DFT results

Compound; Case; Theory; Remark; Result
gaseous OsF4; name: osmium tetrafluoride; B2GP-PLYP-D3(BJ)//ωB97X-D3(BJ); "not checked against measurements; a ground state's spin is unsure"; "vertical ionization energy 11.43 eV; adiabatic ionization energy 11.13 eV; vertical electron affinity 3.92 eV; adiabatic electron affinity 4.02 eV"
gaseous SeH(OMe); name: hydrido(methoxo)selenium; r2SCAN-D4//ωB97X-D3(BJ); not checked against measurements; "vertical ionization energy 9.11 eV; adiabatic ionization energy 8.53 eV; adiabatic electron affinity 0.84 eV; anion vertical detachment energy 2.17 eV"
gaseous ZrOBr; name: bromooxozirconium; ωB97M-V//ωB97X-D3(BJ); not checked against measurements; "vertical ionization energy 7.19 eV; adiabatic ionization energy 7.10 eV; vertical electron affinity 1.51 eV"
gaseous Pd(O2CH); name: (formato)palladium; CCSD(T)//ωB97X-D3(BJ); not checked against measurements; "vertical ionization energy 9.60 eV; adiabatic electron affinity (the anion is rearranged) 1.55 eV; anion vertical detachment energy (the anion is rearranged) 2.16 eV"
gaseous MoCl3(NEt2); name: trichloro(diethylamido)molybdenum; B2GP-PLYP-D3(BJ)//ωB97X-D3(BJ); "not checked against measurements; spin-contaminated"; "vertical ionization energy 7.96 eV; adiabatic ionization energy 7.39 eV"
gaseous Pt(OAc); name: (acetato)platinum; CCSD(T)//ωB97X-D3(BJ); not checked against measurements; "vertical ionization energy 8.45 eV; adiabatic ionization energy 7.98 eV; vertical electron affinity 1.60 eV; adiabatic electron affinity (the anion is rearranged) 2.28 eV; anion vertical detachment energy (the anion is rearranged) 2.90 eV"
gaseous PH(iPr); name: hydrido(isopropyl)phosphorus; PBE0-D3(BJ)//ωB97X-D3(BJ); not checked against measurements; "vertical ionization energy 8.68 eV; adiabatic ionization energy (the cation is rearranged) 7.73 eV; vertical electron affinity 0.83 eV; adiabatic electron affinity 0.93 eV; anion vertical detachment energy 0.93 eV"
gaseous ReO(NMe2); name: (dimethylamido)oxorhenium; r2SCAN-D4//ωB97X-D3(BJ); not checked against measurements; "vertical ionization energy 7.18 eV; adiabatic ionization energy 7.14 eV; vertical electron affinity 0.93 eV; adiabatic electron affinity 1.14 eV; anion vertical detachment energy 1.40 eV"
gaseous SiCl(OMe); name: chloro(methoxo)silicon; CCSD(T)//ωB97X-D3(BJ); not checked against measurements; "vertical ionization energy 9.80 eV; adiabatic ionization energy 9.15 eV; adiabatic electron affinity 0.41 eV; anion vertical detachment energy 0.87 eV"
gaseous SnF2Br2; name: dibromodifluorotin; CCSD(T)//ωB97X-D3(BJ); not checked against measurements; "vertical ionization energy 11.69 eV; adiabatic ionization energy 11.21 eV; vertical electron affinity 1.39 eV; adiabatic electron affinity 2.55 eV; anion vertical detachment energy 3.67 eV"
gaseous AlMe2Ph; name: dimethyl(phenyl)aluminium; CCSD(T)//ωB97X-D3(BJ); not checked against measurements; "vertical ionization energy 9.17 eV; adiabatic ionization energy 8.71 eV; adiabatic electron affinity 0.20 eV; anion vertical detachment energy 0.89 eV"
gaseous Al(nBu)Cl2; name: butyldichloroaluminium; CCSD(T)//ωB97X-D3(BJ); -; "vertical ionization energy 10.29 eV; adiabatic ionization energy 9.24 eV"